According to DFT-HSE06, LaLuO3 [Pnma] has a static dielectric constant of 32.2. In the lab, LaLuO3 (Pnma) shows a static permittivity of 22 (perovskite, single crystal).

According to DFT-r2SCAN, HfS [P4/nmm] has a bulk modulus of 132 GPa.